Calculated properties

rev-vdW-DF2 predicts that atomic H adsorbed on Mo(110) precovered with 10.7 H per nm² (1.12 nm² cell) has a smallest bond length between H of the adsorbate and Mo of the surface of 1.90 Å.
rev-vdW-DF2 gives H2(ads) on β-Mo2N(001) (Mo/N-term.) a smallest bond length between H of the adsorbate and Mo of the surface of 1.92 Å and an internal H-H bond length of the adsorbate of 0.86 Å.
r2SCAN+rVV10 predicts that atomic H on free-standing single-layer MoSe2 (coverage of 0.66 × 10¹⁴ cm⁻²) has a shortest H_ads–Mo_surf bond distance of 1.86 Å.
rev-vdW-DF2 predicts that SiHCl3 adsorbed on Si-terminated Mo3Si(110) has a smallest bond length between H of the adsorbate and Mo of the surface of 2.08 Å, a r(Cl–Si) within the adsorbate of 2.04 Å and a r(Si–H) within the adsorbate of 1.50 Å.
rev-vdW-DF2 gives adsorbed atomic H on Si-terminated, (112)-oriented tetragonal MoSi2 predosed with Cl to a coverage of 4.8 × 10¹⁴ atoms/cm² (1.24 nm² of surface per periodic cell) a smallest bond length between H of the adsorbate and Mo of the surface of 1.76 Å and a smallest bond length between H of the adsorbate and Si of the surface of 1.86 Å.